Simulation summary

* MnO7RuS (#147): r2SCAN+U+rVV10 formation energy per atom -1.41 eV per atom
* MnVO4 (I41md): r2SCAN+U formation energy per atom -2.17 eV per atom
* Ge3N5Ti (#156): r²SCAN formation energy per atom -0.49 eV per atom
* AuCrF3 (#59): r2SCAN+U formation energy per atom -2.35 eV per atom
* InMn6Mo2Ti2W (#71): r²SCAN formation energy per atom 0.07 eV per atom
* ZnFeAl2Te6 (P1): r2SCAN+rVV10 formation energy per atom -0.36 eV per atom
* Cu2TiO4 (P1): r²SCAN formation energy per atom -1.77 eV per atom
* BMnO4Sb (#62): r2SCAN+U formation energy per atom -2.06 eV per atom
* AlCdF7Sr (#61): r²SCAN formation energy per atom -3.58 eV per atom
* CrLiMg6O14V6 (#148): r2SCAN+U formation energy per atom -2.54 eV per atom
* Sr2Ga3Si4 (C2/m): r²SCAN formation energy per atom -0.34 eV per atom
* AlCo4Mn2Si (#123): r²SCAN formation energy per atom -0.44 eV per atom
* Al3CrPd (#156): r²SCAN formation energy per atom -0.37 eV per atom
* La2SbO5 (P-1): r2SCAN+rVV10 formation energy per atom -2.97 eV per atom
* FeRhSc2 (#225): r²SCAN formation energy per atom -0.43 eV per atom
* AgK2 (#191): r²SCAN formation energy per atom 0.22 eV per atom
* CY9 (#166), spin-unpolarized: r²SCAN formation energy per atom -0.04 eV per atom
* InSiZn3 (#38): r²SCAN formation energy per atom 0.05 eV per atom
* BiMn2O3ScSr (#107): r²SCAN formation energy per atom -2.12 eV per atom
* LaO5RuSi (#2): HSE06 formation energy per atom -2.54 eV per atom
* ClCo2F3 (#2): r2SCAN+U+rVV10 formation energy per atom -1.99 eV per atom
* SrTiF6 (R-3): r²SCAN formation energy per atom -3.91 eV per atom
* SrVO3F (P21/c): r²SCAN formation energy per atom -3.09 eV per atom
* YRhTiO5 (C2/c): r²SCAN formation energy per atom -2.65 eV per atom